Calculated properties

We ran SevenNet-0 (machine-learned potential) on CdCu2GeSTe3 in Cm and found that its shear modulus (Hill average) is 10.46 GPa, its Young's modulus (Hill average) is 29.14 GPa, its Poisson's ratio (Hill average) is 0.393, its longitudinal speed of sound in a polycrystal is 3.261 km/s, its transverse speed of sound in a polycrystal is 1.369 km/s and its elastic Debye temperature is 153.6 K. We ran HLE17 on NbAlMg2O6 in Fm-3m and found that its median energy of the optical transitions is 6.949 eV. We ran DFT-PBEsol on Cu4S3O in I-42m (pressure: 7.5 GPa) and found that its volume is 14.3 Å³/atom. We ran PET-OMat-S (machine-learned potential) on Mg2AsH in R-3m (remark: doubtful: the cell is unstable against strain in DFT) and found that its elastic constant C11 is 79.71 GPa, its elastic constant C12 is 67.19 GPa, its elastic constant C13 is 47.45 GPa, its elastic constant C33 is 48.16 GPa and its elastic constant C44 is 50.26 GPa. When SrTl in Pm-3m is calculated with DFT (LDA) (remark: without LO-TO splitting), the top optical phonon is 98 cm-1. When MgTiRuIr in Imm2 is calculated with optB88-vdW, the density of states within about 0.4 eV of the Fermi level is 0.654 states/eV per atom. When Sn2Sb2Te5 in P-3m1 is calculated with DFT (LDA) (remark: without LO-TO splitting), the top optical phonon is 161 cm-1. We ran hybrid DFT (HSE06) on HgBa2Te2F2 in P-4m2 and found that its volume is 28.5 Å³/atom. When Y2IrCuC in P4/mmm is calculated with hybrid DFT (HSE06), the elastic constant C33 is 477.7 GPa, the elastic constant C44 is 40.98 GPa, the Poisson's ratio (Hill average) is 0.269, the longitudinal speed of sound in a polycrystal is 5.188 km/s, the transverse speed of sound in a polycrystal is 2.916 km/s and the elastic Debye temperature is 363.7 K. When FeCuBaYO5 in P4mm (uniaxial strain ∥ [001]: +2%) is calculated with r2SCAN-L (remark: not the ground state), the density of states within about 0.2 eV of the Fermi level is 0.160 states/eV per atom, the spin polarisation near the Fermi level is 1.10 % and the largest spin moment on one atom is 3.762 μB. We ran DFT-PBEsol on Sn5Ge4Si3 in Cm and found that its energy of formation is 0.13 eV/atom. We ran DFT (r2SCAN) on SnCa4P in P4/mmm and found that its lattice constant a is 5.074 Å, its lattice constant c is 7.192 Å, its density is 2.780 g/cm³, its mean distance to the nearest neighbour is 3.071 Å and its mean distance from Sn to its 8 nearest neighbours is 3.170 Å.